Calculated properties

Pt3In (0001) surface (P63/mmc, no. 194), film 6.9 angstroms in thickness
functional: WC
remark: doubtful: it includes the strain energy of another functional's geometry
specific surface energy: 1.61 J/m^2